Computed values

Within DFT (r2SCAN), O diffusion along the Σ5 (310)[001] symmetric tilt grain boundary in bcc Mo (remark: this method missed its lab check) is found to have a segregation energy referenced to the solute's lowest-energy site in bulk Mo (negative values favor segregation) of -2.21 eV.